Computed values

| compound | symmetry | system | theory | remark | result |
|---|---|---|---|---|---|
| BH3 adsorbed on hydroxylated monoclinic HfO2(-111), with 2.3 terminal OH and 2.3 bridging OH per nm² | - | coverage 0.76 per nm², intact | rev-vdW-DF2//r²SCAN+rVV10 | not checked against measurements; counts from the monomer, though the vapour can be largely dimers | E_slab+ads − E_slab − E_ads,free -1.87 eV |
| Ti(NH2)Cl(a) → Ti(NH)Cl(a) + H(a) on TiN(100)-N/Ti | - | - | harmonic transition-state theory on r²SCAN+rVV10//rev-vdW-DF2 | the same calculation in rev-vdW-DF2 missed its lab check on barriers; the barrier may be too low, as DFT didn't follow the whole path | log10 of the rate constant of the forward reaction in s⁻¹ at 200 °C 5.2; log10 of the rate constant of the forward reaction in s⁻¹ at 300 °C 6.5; log10 of the rate constant of the forward reaction in s⁻¹ at 400 °C 7.5; base-10 logarithm of the per-site reverse rate constant in s⁻¹ at 300 °C and unit coverages 9.9 |
| 3C-SiC (F-43m) with Ga on 6.25% of the Si sites (3.0×10²¹ cm⁻³) | - | periodic array of neutral dopants, at the undoped r2SCAN lattice, no spin-orbit coupling | r2SCAN | not checked against measurements | number of free holes per dopant atom 1 |
| amorphous Ta2O5 with 4.7 OH/nm² | - | bis(ethylcyclopentadienyl)ruthenium adsorbed on a full inhibitor layer of acetic acid (bound by AcOH + OH* → C2H3O2* + H2O; 3.9 per nm²), less one molecule per cell,, supercell area of 1.27 nm² | transition-state theory on ωB97M-V//r²SCAN+rVV10 | not checked against measurements; one patch of a glass that a learned potential made; the slab has a lower form; with estimated vibrations | activation energy of non-dissociative desorption at 250 °C (Arrhenius) 1.47 eV; log10 of the molecular desorption rate constant in s⁻¹ at 150 °C 0.7; log10 of the molecular desorption rate constant in s⁻¹ at 250 °C 4.1; log10 of the molecular desorption rate constant in s⁻¹ at 350 °C 6.4 |
| gas-phase dissociative ionization e⁻ + InH(NEtMe) → In(NEtMe)⁺ + H + 2 e⁻ | - | - | ωB97M-V//ωB97X-D3(BJ) | not checked against measurements | thermodynamic energy threshold E_thr at 0 K 7.90 eV |
| tantalum nitride | P-6m2 | Co_N defect, chemical potentials bounded by the elemental phases or spontaneous vacancy formation, competing compounds not considered | PBEsol on r²SCAN geometries | not checked against measurements | defect formation energy of dissolved Co, Ta-rich chemical potentials, bulk Co reference 5.36 eV; defect formation energy of dissolved Co, N-rich chemical potentials, bulk Co reference 8.03 eV |
| ZrSi2 | Cmcm | interstitial Zr | RPBE + transition-state theory with r²SCAN vibrations | the same calculation in r2SCAN missed its lab check on diffusion in compounds; a lower path may exist | base-10 logarithm of the b-axis defect diffusivity in cm²/s at 300 °C -34.6 |
| the reaction TiF4* + AlI3* → AlFI3* + TiF3* on Al-terminated Al3Ti(110) | - | - | harmonic transition-state theory on RPBE//rev-vdW-DF2 | only an estimate, as no saddle converged; further bonds break past the saddle | log10(kf/s⁻¹) at 200 °C, per site at unit coverages -13.3; log10(kf/s⁻¹) at 300 °C, per site at unit coverages -8.6; log10(kf/s⁻¹) at 400 °C, per site at unit coverages -5.3; base-10 logarithm of the per-site reverse rate constant in s⁻¹ at 300 °C and unit coverages -0.1 |
| amorphous indium zinc oxide with an atomic In:Zn ratio of 1:1 | - | H atom (neighbours In at 1.76 Å (which has 4 O), In at 2.44 Å (5 O); nearest O at 2.39 and 2.53 Å) at an O vacancy holding one H (charge +1; as H on metal; the missing O was bonded to 3 In and 1 Zn; nearest metals In at 2.0 Å, In at 2.3 Å, In at 2.5 Å, Zn at 2.6 Å and Zn at 2.6 Å) | r2SCAN | such values missed their lab check, which had only other elements; a learned potential made the glass | ²H NMR quadrupolar coupling parameter C_Q 0.058 MHz; quadrupolar asymmetry 0.06 |
| methylated amorphous SiO2 with 2.8 Si-CH3/nm² and 1.4 OH/nm² (model of SiOCH) | - | reaction [C4H12NSi]* + Ru(PhEt)(Et-chd) → [C4H12NSi]Ru(PhEt)* + Et-chd (Ru(PhEt)(Et-chd) = (1-ethyl-1,4-cyclohexadiene)(ethylbenzene)ruthenium) at a full inhibitor layer of bis(dimethylamino)dimethylsilane (bound by SiMe2(NMe2)2 + H* → SiC4H12N* + C2H7N; 0.7 per nm²), 1.45 nm² slab cell, gas phase at 10 Pa | transition-state theory on HSE06-D3(BJ)//r²SCAN+rVV10 | not checked against measurements; from a constrained structure, not a true saddle; one patch of a glass that a learned potential made; other bonds change too; the slab may have a lower form; with estimated vibrations | log₁₀ of the net reaction rate per surface site (s⁻¹) at 150 °C, side reactions ignored -28.8; log₁₀ of the net reaction rate per surface site (s⁻¹) at 250 °C, side reactions ignored -23.8; log₁₀ of the net reaction rate per surface site (s⁻¹) at 350 °C, side reactions ignored -20.4 |
| a-InGaZnO4 obtained at a quenching rate of 270 K ps⁻¹ | - | 11 O atoms (those within 4 Å of the defect) at an O vacancy (charge +2; the missing O was bonded to 1 In, 1 Ga and 1 Zn; nearest metals Zn at 1.7 Å, In at 2.1 Å, Ga at 2.9 Å, Zn at 3.2 Å and Zn at 3.5 Å) | r2SCAN | not checked against measurements; a learned potential made the glass; includes a lasting rearrangement of the glass; without the cell's charged background, about 0.2 eV higher per unit of positive charge | initial-state ⟨EB(defect) − EB(no defect)⟩ for the O 1s level of the same atoms 0.49 eV |
| As dangling bond (backed by one As, one Ga and one In) with added F near the interface of Al2O3 on As-terminated In0.5Ga0.5As(001) | - | 0.9 Å below the upper Al2O3/As-terminated In0.5Ga0.5As(001) interface (interface 1), in the In0.5Ga0.5As | HSE06 | one site in one model; the site was built around H, so may be tight; a lower structure may be missing; the passivant doesn't stay bonded at the defect; the defect moves or rebonds away from this site; not checked against measurements | binding energy (positive if bound) relative to interstitial F 8.6 Å into the In0.5Ga0.5As (Fermi level at mid-gap of In0.5Ga0.5As) 2.24 eV; binding energy (positive if bound) relative to interstitial F 8.6 Å into the In0.5Ga0.5As (Fermi level at the CBM of In0.5Ga0.5As) 2.15 eV |